| Compound | System | Method | Remark | Result |
|---|---|---|---|---|
| HfSiO$_{4}$ (amorphous) | reaction Si-O + H2S → Si-SH + H-O of one molecule with one Si-O bond, post-reaction structure for one scissile bond (1.6 Å, chosen for a low TS), attacked Si center bound to 4 O, leaving-group O to 2 Si at 130° to the scissile bond | r2SCAN+rVV10 | a learned potential made the glass; the molecule splits at another bond first; the attacked bond doesn't fully break | net Bader charge of the silicon atom under attack 3.14 e; partial charge (Bader) on the leaving O -1.54 e; Bader charge q of the S from the incoming molecule -0.67 e; Bader charge on the transferred H atom 0.67 e |
| hydrogenated amorphous silicon carbide (SiC:H) with 42% H (modelled as Si40C44H60) | reaction Si-C + HCl → Si-Cl + H-C of one molecule with one Si-C bond, at one 1.92 Å bond picked as typical, with the attacked Si bonded to 4 C, and the leaving C to 2 H and 2 Si at angles of 103°, 109° and 120° to the bond, before the molecule comes | r2SCAN+rVV10 | the glass is a bond-switching model | net Bader charge of the silicon atom under attack 2.67 e; partial charge (Bader) on the leaving C -1.38 e |